Computed values

[r2SCAN+D3(BJ)] S2 Se2 Sn1 Zr1 [Cm], (100)-plane biaxial strain: +1.2%: length of lattice vector a = 13.55 angstrom, lattice parameter b = 3.773 angstrom, c = 6.612 angstrom, density = 4.769 g cm⁻³, mean nearest-neighbor separation = 2.610 angstrom, shortest Se–neighbor distance in the first coordination shell = 2.680 angstrom
[DFT-LDA] Al3 N6 Sc2 Y1 [C2/m], (001)-plane biaxial strain: +2%: hole effective mass (harmonic mean over directions) = 0.465 m_e
[PET-MAD-S 1.6 (machine-learned potential)] As1 I1 Zn2 [R-3m]: V/N = 22 Å³ per atom
[SevenNet-l3i5 (machine-learned potential)] As1 In2 N1 [R3m], (11-20)-plane biaxial strain: +0.5%: V/N = 22 Å³ per atom